DFT results

lead palladium cobalt oxide PbPdCo2O4 (P2/m), ε_[010] = +0.75%, uniaxial; PBEsol; strain energy per atom 0.446 meV per atom; uniaxial normal stress (compression negative) 1.963 GPa
aluminum nitride, ε_biax = +0.8% in the (10-10) plane; MEAM (force field); strain energy per atom 1.245 meV per atom; half-trace of the in-plane stress tensor (compression negative) 2.391 GPa
CuIn5O8 (F-43m), +1.5% uniaxial strain along [001], other dimensions held; MACE-MPA-0 (machine-learned potential); strain energy per atom 1.492 meV per atom; uniaxial normal stress (compression negative) 2.256 GPa
cubic barium titanate, under +1.5% shear between [110] and [001]; revTPSS; strain energy per atom 1.156 meV per atom; σ_shear 1.884 GPa
indium aluminum nitride InAl2N3 (Cm), ε_biax = +2% in the (010) plane; PBEsol; strain energy per atom 10.21 meV per atom; half-trace of the in-plane stress tensor (compression negative) 6.857 GPa
ordered Mo0.75W0.25S2 (Imm2), ε_biax = +1.5% in the (010) plane; PET-OMAD-S+D3(BJ) (machine-learned potential); strain energy per atom 6.799 meV per atom; half-trace of the in-plane stress tensor (compression negative) 4.343 GPa
Sr2ZrRuO6 (I4/m), -3% biaxial strain in the (001) plane; r2SCAN (remark: doubtful); strain energy per atom 25.29 meV per atom
cubic barium chloride, ε_[001] = +0.75%, uniaxial; PET-MAD-S 1.6 (machine-learned potential); strain energy per atom 0.264 meV per atom; uniaxial normal stress (compression negative) 0.326 GPa
Cs3TiF7 (P4/mbm), -1.2% biaxial strain in the (001) plane; PBE; strain energy per atom 0.519 meV per atom; half-trace of the in-plane stress tensor (compression negative) -0.314 GPa
NbBiS2Se2, ultrathin sheet, biaxially strained in plane by +3%; PET-MAD-S 1.6+D3(BJ) (machine-learned potential); strain energy per atom 15.26 meV per atom; average in-plane stress (tensile positive) 1.780 N/m
cobalt palladium nickel silicide CoPdNi2Si8 (Cm), ε_biax = +0.8% in the (001) plane; MACE-MPA-0 (machine-learned potential); strain energy per atom 0.858 meV per atom; half-trace of the in-plane stress tensor (compression negative) 1.228 GPa
beta-GaSe (P63/mmc), +1.6% biaxial strain in the (0001) plane; r2SCAN+D3(BJ); strain energy per atom 4.405 meV per atom; half-trace of the in-plane stress tensor (compression negative) 1.898 GPa
tantalum vanadium nitride TaVN2 (Imm2), under uniaxial strain of -4.5% in the [010] direction, other dimensions fixed; PBEsol; strain energy per atom 58.99 meV per atom; uniaxial normal stress (compression negative) -45.30 GPa
CuPt-ordered Ga0.5Al0.5As, ε_[0001] = -2.25%, uniaxial; SevenNet-l3i5 (machine-learned potential); strain energy per atom 3.539 meV per atom; uniaxial normal stress (compression negative) -2.099 GPa
Ge5Si (P3m1), +0.75% biaxial strain in the (11-20) plane; Tersoff (force field); strain energy per atom 1.395 meV per atom; half-trace of the in-plane stress tensor (compression negative) 1.325 GPa
chromium(II) oxide (P4_2/mmc), ε_biax = -0.8% in the (001) plane; CHGNet 0.3.0 (machine-learned potential); strain energy per atom 0.710 meV per atom; half-trace of the in-plane stress tensor (compression negative) -1.116 GPa